Within r2SCAN ΔSCF on r2SCAN+rVV10 geometries, an F atom (bonded to Si of the surface; one of 2 alike) of reacted F2 (split into 2 × F (on Si)) on Si0.5Ge0.5(100), with OH on each dimer's Si and H on its Ge, on alternate sides of the row (coverage 0.82 per nm²) (remark: one random arrangement of the alloy; other products may be lower) is found to have a core-level F 1s binding energy (from the vacuum level of the adsorbate-free surface, calibrated to one measured line) of 690.66 eV. A Si-on-Hf substitution adjacent to a vacant O site in ordered Hf₀.₅Zr₀.₅O₂ [Pc, #7] (O site, 2 Hf + 1 Zr neighbours at a mean 2.11 Å, net moment 1 μB at charge -1 and 0 μB at charge -2) was studied in HISS (remark: it has rearranged away from the named sites; this method missed its lab check), where its transition level above valence band (-1/-2) equals 5.59 eV and its transition level below conduction band (-1/-2) equals 0.91 eV. An O atom (of a hydroxyl; neighbours Zn at 2.01 Å (which has 5 O), Ga at 2.06 Å (6 O); H at 0.967 Å; 0.97 Å from the defect) at interstitial H (charge -1; as a hydroxyl; nearest metals Zn at 2.5 Å, Ga at 2.5 Å, Zn at 2.5 Å, Ga at 2.7 Å and Zn at 3.0 Å) in amorphous mixed oxide of indium, gallium and zinc in the atomic proportions 1:3:6 was studied in LAK on r2SCAN geometries (remark: such values missed their lab check; a learned potential made the glass; metals trap two of the electrons, and in HSE06 such forms are almost never as stable as charge +1; includes a lasting rearrangement of the glass), where its quadrupole coupling C_Q of ¹⁷O equals -7.08 MHz and its field-gradient asymmetry η equals 0.72. An ordered alloy with F substituting for 1 of 8 N atoms in titanium nitride (TiN) [Fm-3m, #225] (neutral Ti8N7F cell of symmetry Fm-3m) was studied in RPBE, where its mean lattice constant a (of the host's cell) equals 4.319 Å.